Calculated properties

Q: What does MACE-MPA-0 (machine-learned potential) give for La3Y3Zn3AlIn2 (Imm2)?
A: The bulk modulus K is 52 GPa.

Q: What does PBEsol give for orthorhombic Ga2 Ta1 V1 (Amm2)?
A: The bulk modulus K is 167 GPa.

Q: What does PBEsol give for NbRh7 (Fm-3m)?
A: The bulk modulus K is 287 GPa.

Task: estimate the PBEsol result for orthorhombic Al9 Mo1 Nb1 Ta1 (Fmm2).
Answer: bulk modulus K 140 GPa

Task: estimate the PBEsol result for Zr4ZnAg3In4 (Imm2).
Answer: bulk modulus K 109 GPa

Task: estimate the PBEsol result for CdVO3 (Cmcm).
Answer: bulk modulus K 104 GPa

Q: What does HISS give for orthorhombic Ni1 Ta1 W1 (Ima2)?
A: The bulk modulus K is 290 GPa.

Task: estimate the PET-OMAD-S (machine-learned potential) result for hexagonal Al1 Ca2 Si1 Zn2 (P-6m2).
Answer: bulk modulus K 46 GPa

Q: What does SevenNet-l3i5 (machine-learned potential) give for GaAlB2N4 (Cm)?
A: The bulk modulus K is 252 GPa.

Q: What does PBEsol give for Ti2NbN3 (Immm)?
A: The bulk modulus K is 312 GPa.

Task: estimate the rev-vdW-DF2 result for orthorhombic Al1 Au1 S2 (Pccm).
Answer: bulk modulus K 27 GPa

Task: estimate the PBEsol result for orthorhombic Br4 In3 K1 (Cmmm).
Answer: bulk modulus K 20 GPa

Q: What does PBEsol give for monoclinic Ag1 Cd3 Pt6 (Pm)?
A: The bulk modulus K is 197 GPa.

Task: estimate the Stillinger-Weber (force field) result for tetragonal Hg4 Se5 Zn1 (I-4m2).
Answer: bulk modulus K 54 GPa

Q: What does PBEsol give for monoclinic Ge1 Se1 Sn1 Te1 (Cm)?
A: The bulk modulus K is 33 GPa.

Q: What does PBEsol give for PdNiSi4 (R-3m)?
A: The bulk modulus K is 149 GPa.